First-principles data

r²SCAN on r²SCAN+rVV10 geometries gives a C atom (bonded to 2 C and F; one of 2 alike) of intact adsorbed hexafluorobutadiene on clean m-HfO₂(-111) (coverage = 0.76/nm2) (remark: at best metastable, as a reacted form is lower) a Bader charge of C (ground state) of 0.55 e, a Bader charge of C (with the core hole, counting its charge) of -0.52 e and an adsorbate's gain of Bader electrons with the core hole (which overstates the charge transfer) of 0.24.
PBEsol (partly with r²SCAN force constants) + T-matrix and Boltzmann transport gives Niᵢ in cassiterite (SnO₂) (1 × 10^20 defects per cm^3, each with charge +2 and 2 unpaired electrons, no scattering by free carriers, mean over crystal directions) (remark: the same calculation in r2SCAN missed its lab check on dopants that give free carriers; the defect's scattering is probably a little low; leaves out scattering by the defect's spin or reorientation) a lattice thermal conductivity at 300 K (free paths limited by boundaries to 20 nm) of 8.68 W/(m K), a lattice thermal conductivity at 300 K (free paths limited by boundaries to 100 nm) of 14.7 W/(m K) and a lattice thermal conductivity at 300 K (free paths limited by boundaries to 1000 nm) of 21.9 W/(m K).
ωB97M-V/SMD//B3LYP-D4 gives the second intermediate in the aqueous cleavage of the Si-O bond of Si(OSiH3)(OH)2-OH (a cluster model of SiO2) by water (3 further explicit waters, in pure water, associative path; at this point: adduct) a Si-O Wiberg bond order (bond to the leaving group) of 0.64, an intrinsic atomic orbital charge on the central Si of 1.86 e and an intrinsic atomic orbital charge on the leaving O of -0.88 e.
DD-PBE0 on HSE06 geometries predicts that Ni_{Al} in wurtzite AlN (P6₃mc) (charge 0, spin 3/2, about C3v symmetry, nucleus: N with 3 Al at 1.88 Å and 1 Ni at 1.95 Å, 1.95 Å from the atom with the most spin, mean of 4 alike) has an isotropic ¹⁴N hyperfine coupling a of 8.14 MHz, an axial ¹⁴N hyperfine coupling b (A∥ = a + 2b) of 2.59 MHz, a quadrupole coupling eQVzz/h of ¹⁴N of 1.20 MHz and a net spin on the atom (in its Voronoi cell) of 0.214 electrons.
ωB97X-D3(BJ) predicts that gaseous MgCpCl⁺ (doublet, cation of: chloro(cyclopentadienyl)magnesium) has a zero-point energy of 2.241 eV.
HSE06 on r²SCAN geometries gives an O atom (bonded to 2 In and 1 Ga; 2.43 Å from the defect) at an O vacancy with one H 2.4 Å away (charge -1; as H on metal; the missing O was bonded to 1 In and 2 Ga; the metals nearest to the vacant site are Ga at 1.3 Å, In at 1.9 Å, Ga at 2.2 Å, Ga at 3.6 Å and In at 3.6 Å) in amorphous In-Ga oxide (In:Ga = 1:1) (remark: such values missed their lab check; a learned potential made the glass; metals trap two of the electrons, and in HSE06 such forms are almost never as stable as charge +1) a quadrupole coupling C_Q of ¹⁷O of 6.22 MHz.
LAK on r²SCAN geometries gives an O atom (bonded to 4 In; 3.56 Å from the defect) at an O vacancy (charge +2; the missing O was bonded to 2 In and 2 Zn; nearest metals Zn at 2.1 Å, In at 2.3 Å, Zn at 2.5 Å, In at 3.0 Å and In at 3.6 Å) in amorphous In-Zn oxide (In:Zn = 1:1) (remark: such values missed their lab check; a learned potential made the glass; includes a lasting rearrangement of the glass) a quadrupole coupling C_Q of ¹⁷O of 2.06 MHz.
DD-r²SCAN gives Se_{O} in baddeleyite (ZrO₂) (4-coordinate O site, mean O–Zr bond length 2.21 Å, spin-only moments 0 μB (charge +4) and 1 μB (charge +3), charge +3 in a higher-lying local minimum) (remark: it has rearranged away from the named sites; one charge is never the lowest (negative U)) a transition level above valence band (+4/+3) of 3.10 eV and a transition level below conduction band (+4/+3) of 2.91 eV.
r²SCAN+rVV10 predicts that a free-standing (100) slab of polar orthorhombic (Pca21) HfO₂ with 6 cation layers (beryllium substituted for hafnium in the second cation layer, 1 Be and 1 oxygen vacancy per 51 Å² (1×2) cell, bare surfaces, polar axis along c) (remark: this method missed its lab check; the doped film is only metastable with the dopants in the middle; includes a rearrangement of a face with the dopants in the middle) has a segregation energy from the film's middle (negative if favorable) of -0.699 eV per Be.
HISS predicts that the In_{Ga}-Nᵢ complex in α-GaN (total spin moment of 2 μB in the +1 charge state and 1 μB in the 0 charge state, with a metastable structure in the 0 charge state) (remark: the pair isn't bound at some charges; such values missed their lab check) has an emission width at 0 K (electron capture at charge +1) of 0.33 eV and an emission width at 0 K (hole capture at charge 0) of 0.50 eV.
LAK on r²SCAN geometries gives an O atom (bonded to 4 In; to 3 In without the defect; 3.68 Å from the defect) at an O vacancy with one H 2.8 Å away (charge -1; as H on metal; the missing O was bonded to 3 In; the metals nearest to the vacant site are In at 1.5 Å, In at 1.9 Å, In at 2.3 Å, In at 2.8 Å and In at 3.4 Å) in amorphous indium-zinc oxide (5:1 In:Zn) (remark: such values missed their lab check; a learned potential made the glass; metals trap two of the electrons, and in HSE06 such forms are almost never as stable as charge +1) a quadrupole coupling C_Q of ¹⁷O of 3.90 MHz.
PBEsol on HSE06 geometries predicts that Be_{C} in 4H-SiC (P6₃mc) (4H polytype, charge -1, spin 1/2, on the quasi-cubic site of C, about Cs symmetry, nucleus: Si with 3 C at 1.90 to 1.91 Å and 1 Be at 1.97 Å, 1.97 Å from the atom with the most spin, mean of 2 alike) (remark: the isotropic part lacks core polarization) has an isotropic ²⁹Si hyperfine coupling a of 19.4 MHz and an axial ²⁹Si hyperfine coupling b (A∥ = a + 2b) of 0.45 MHz.